At the hybrid DFT (HSE06) level, a neutral V_O center in a sheet of CaOCl (periodic cell with 24 atoms) shows a geometric thickness (center to center of the outermost atoms) of 5.797 Å, a mean outward relaxation of the nearest neighbours around the defect of -0.116 Å and a largest displacement magnitude among host-lattice atoms of 0.294 Å. According to PET-OMAD-S (machine-learned potential), a Ta_Ti center in Cu3Ni4Ti in Fmmm, #69 (1/4 substitution) has a substitution energy of 0.48 eV. According to PBEsol+SOC, a (001)-oriented surface of VFrTe2 in C2/c, #15 (d_slab = 5.6 Å) has a maximum atom-resolved spin moment of 2.066 Bohr magnetons and a largest single-atom μ_orb (magnitude) of 0.055 Bohr magnetons. At the r2SCAN+SOC level, Ta10Ge5Si in F222 shows a N(E) within ~0.4 eV of E_F of 0.356 states/eV per atom. At the AK13 level, a P_O center (site 2 of 2) in MnLi2TeO6 in R3, #146 (8.33% P doping) shows a M_tot per cell of 6.998 Bohr magnetons and a maximum atom-resolved spin moment of 3.327 Bohr magnetons. At the GAM level, a (100)-oriented surface of ZrNiGeAs in P4/nmm, #129 (d_slab = 3.7 Å) (remark: doubtful) shows a N(E) within ~0.2 eV of E_F of 0.651 states/eV per atom. At the r2SCAN+SOC level, a (10-11)-oriented surface of AlB2-type HfB2 in P6/mmm, #191 (d_slab = 14.9 Å) shows a calculated energy band gap of 0.00 eV. When bulk HfB2 (P6/mmm) is measured, the band gap is 0 eV (a metal, no gap). At the B3PW91 level, a neutral V_In center (site 6 of 6) in AlGaIn6N8 in Cm, #8 (periodic cell with 32 atoms) (remark: doubtful) shows a calculated widest band gap in the vicinity of the Fermi level of 0.974 eV and a calculated HOMO-LUMO energy gap ΔE_HL of 0.974 eV.